Formula; System; Functional; Remark; Result
polar orthorhombic (Pca21) ZrO2 with N on 3.12% of the anion sites and compensating vacancies on 1.56% of the O sites; (111) film at -2% biaxial strain, Zr32O61N2 cell, single domain, axis 1 the long one and 3 along the polarization as counted from fluorite; DFT (LDA); not checked against measurements; "piezoelectric constant e33 -1.84 C/m²; piezoelectric constant e31 -0.25 C/m²; piezoelectric constant e32 -1.64 C/m²; piezoelectric constant e15 0.02 C/m²; piezoelectric constant e24 0.82 C/m²"
Si-doped wurtzite Al0.67Sc0.33N with Si on 6.25% of cation sites and charge-compensating vacancies on 2.08% of cation sites; zero pressure, one Al28Sc16Si3N48 SQS, single-domain state; r²SCAN+rVV10; not checked against measurements; "piezoelectric constant e33 2.40 C/m²; piezoelectric constant e31 -0.64 C/m²; piezoelectric constant e15 -0.31 C/m²; piezoelectric constant e31,f of a clamped film -2.11 C/m²"
polar orthorhombic (Pca21) Hf0.5Zr0.5O2 with Al on 6.25% of the cation sites, Y on 6.25% of the cation sites and compensating vacancies on 3.12% of the O sites; stress-free, one quasi-random Hf14Zr14Al2Y2O62 cell, single domain, axis 1 the long one and 3 along the polarization as counted from fluorite; DFT-PBEsol; not checked against measurements; "piezoelectric constant e33 -1.81 C/m²; piezoelectric constant e31 -0.87 C/m²; piezoelectric constant e32 -1.46 C/m²; piezoelectric constant e15 -0.30 C/m²; piezoelectric constant e24 1.00 C/m²"
polar o-Hf0.5Zr0.5O2 with 3.12% of the cations replaced by Mg and 1.56% of the O sites left vacant as compensation; (001)-oriented film, ε = +3% (biaxial), one Zr16Hf15MgO63 special quasirandom structure, monodomain, x1 along the long cell axis, x3 along P referenced to fluorite; DFT (LDA); not checked against measurements; "piezoelectric constant e33 -2.29 C/m²; piezoelectric constant e31 -2.84 C/m²; piezoelectric constant e32 -1.96 C/m²; piezoelectric constant e15 -0.57 C/m²; piezoelectric constant e24 0.47 C/m²"
wurtzite AlN with Sc on 27.1% of the cation sites; (0001) film at 0% biaxial strain, one quasi-random Al35Sc13N48 cell, single domain; DFT-PBEsol; not checked against measurements; "piezoelectric constant e33 2.37 C/m²; piezoelectric constant e31 -0.75 C/m²; piezoelectric constant e15 -0.27 C/m²; piezoelectric constant e31,f of a clamped film -2.16 C/m²"
cation-codoped polar orthorhombic HfO2 containing Y (6.25% of cation sites) and Nb (6.25% of cation sites); (001)-oriented film, ε = +2% (biaxial), one Hf28Y2Nb2O64 special quasirandom structure, monodomain, x1 along the long cell axis, x3 along P referenced to fluorite; r²SCAN+rVV10; not checked against measurements; "piezoelectric constant e33 -2.18 C/m²; piezoelectric constant e31 -3.26 C/m²; piezoelectric constant e32 -1.96 C/m²; piezoelectric constant e15 -0.61 C/m²; piezoelectric constant e24 0.47 C/m²"
wurtzite GaN with B on 16.7% of the cation sites; stress-free, one quasi-random Ga40B8N48 cell, single domain; DFT-r2SCAN; "not checked against measurements; functionals disagree widely"; piezoelectric constant e33 0.03 C/m²
wurtzite Al0.67Sc0.33N in which Mg replaces 18.8% of the cations and 6.25% of the N sites are left vacant for charge compensation; zero pressure, one Al23Sc16Mg9N45 SQS, single-domain state; DFT-r2SCAN; not checked against measurements; "piezoelectric constant e33 2.70 C/m²; piezoelectric constant e31 -0.50 C/m²; piezoelectric constant e15 -0.18 C/m²; piezoelectric constant e31,f of a clamped film -2.90 C/m²"
polar orthorhombic (Pca21) HfO2 with La on 3.12% of the cation sites and F on 1.56% of the anion sites; σ = 0, Hf31LaO63F SQS (one configuration), monodomain, direction 1 = longest axis, direction 3 = +P defined from the fluorite structure; DFT-PBEsol; not checked against measurements; "piezoelectric constant e33 -1.37 C/m²; piezoelectric constant e31 -1.53 C/m²; piezoelectric constant e32 -1.35 C/m²; piezoelectric constant e15 -0.21 C/m²; piezoelectric constant e24 0.67 C/m²"
polar orthorhombic (Pca21) HfO2 with Nb on 12.5% of the cation sites and N on 6.25% of the anion sites; σ = 0, Hf28Nb4O60N4 SQS (one configuration), monodomain, direction 1 = longest axis, direction 3 = +P defined from the fluorite structure; DFT (LDA); not checked against measurements; "piezoelectric constant e33 -1.26 C/m²; piezoelectric constant e31 -1.40 C/m²; piezoelectric constant e32 -1.36 C/m²; piezoelectric constant e15 -0.28 C/m²; piezoelectric constant e24 0.72 C/m²"
Al,Ge-codoped polar orthorhombic (Pca2_1) HfO2 with Al on 12.5% and Ge on 6.25% of the cation sites and compensating vacancies on 3.12% of the O sites; σ = 0, Hf26Al4Ge2O62 SQS (one configuration), monodomain, direction 1 = longest axis, direction 3 = +P defined from the fluorite structure; r²SCAN+rVV10; "not checked against measurements; the polar phase is strongly distorted"; "piezoelectric constant e33 -1.12 C/m²; piezoelectric constant e31 -1.18 C/m²; piezoelectric constant e32 -1.10 C/m²; piezoelectric constant e15 -0.52 C/m²; piezoelectric constant e24 0.24 C/m²"
cadmium-doped wurtzite ZnO (50% of cation sites); zero pressure, one Zn24Cd24O48 SQS, single-domain state; DFT-r2SCAN; "not checked against measurements; the gap is narrow, which makes responses unsure"; "piezoelectric constant e33 1.53 C/m²; piezoelectric constant e31 -0.62 C/m²; piezoelectric constant e15 -0.51 C/m²; piezoelectric constant e31,f of a clamped film -1.67 C/m²"
Mg-Zr co-doped wurtzite GaN with 16.7% Mg and 16.7% Zr on the cation sites; film orientation (0001), 0% biaxial strain, single quasi-random Ga32Mg8Zr8N48 supercell, mono-domain; DFT-PBEsol; not checked against measurements; "piezoelectric constant e33 1.79 C/m²; piezoelectric constant e31 -0.51 C/m²; piezoelectric constant e15 -0.29 C/m²; piezoelectric constant e31,f of a clamped film -1.35 C/m²"
polar orthorhombic (Pca21) ZrO2 with Ga on 3.12% of the cation sites and F on 1.56% of the anion sites; σ = 0, Zr31GaO63F SQS (one configuration), monodomain, direction 1 = longest axis, direction 3 = +P defined from the fluorite structure; DFT (LDA); not checked against measurements; "piezoelectric constant e33 -1.82 C/m²; piezoelectric constant e31 -1.43 C/m²; piezoelectric constant e32 -1.76 C/m²; piezoelectric constant e15 -0.28 C/m²; piezoelectric constant e24 0.77 C/m²"
wurtzite-type GaN; (0001) film, 0% biaxial strain, single-domain; DFT-PBEsol; not checked against measurements; "piezoelectric constant e33 0.75 C/m²; piezoelectric constant e31 -0.43 C/m²; piezoelectric constant e15 -0.29 C/m²; piezoelectric constant e31,f of a clamped film -0.61 C/m²"
wurtzite AlN with Si on 2.08% of the cation sites and C on 2.08% of the anion sites; zero pressure, one Al47SiCN47 SQS, single-domain state; DFT-r2SCAN; not checked against measurements; "piezoelectric constant e33 1.46 C/m²; piezoelectric constant e31 -0.57 C/m²; piezoelectric constant e15 -0.30 C/m²; piezoelectric constant e31,f of a clamped film -0.97 C/m²"